Task: estimate the r²SCAN+rVV10 result for KLiCe2Se4 (Cmcm).
Answer: number of electrons in occupied 3p states per K atom 6.0, occupied K 3p band center relative to the valence band maximum -14.22 eV, number of electrons in occupied 5d states per Ce atom 1.8, number of electrons in occupied 4f states per Ce atom 1.2, occupied Ce 4f band center relative to the valence band maximum -0.25 eV and number of electrons in occupied 4p states per Se atom 4.8

Q: What does r²SCAN+rVV10 give for Li3NbSe4 (Pmn21)?
A: The number of electrons in occupied 4d states per Nb atom is 3.8, the number of electrons in occupied 4p states per Se atom is 4.8 and the occupied Se 4p band center relative to the valence band maximum is -1.47 eV.

Q: What does DFT (r2SCAN) give for the barium calcium tantalum oxide Ba2CaTaO6 (C2/m)?
A: The number of electrons in occupied 5p states per Ba atom is 5.9, the occupied Ba 5p band center relative to the Fermi level is -10.61 eV, the number of electrons in occupied 5d states per Ta atom is 2.4, the occupied Ta 5d band center relative to the Fermi level is -3.05 eV, the number of electrons in occupied 2p states per O atom is 5.1 and the occupied O 2p band center relative to the Fermi level is -1.60 eV.

Q: What does r²SCAN+rVV10 give for the sodium actinium neptunium telluride Na3Ac2NpTe6 (C2/m)?
A: The number of electrons in occupied 5s states per Te atom is 1.7, the occupied Te 5s band center relative to the valence band maximum is -10.19 eV, the number of electrons in occupied 5p states per Te atom is 4.7 and the occupied Te 5p band center relative to the valence band maximum is -1.82 eV.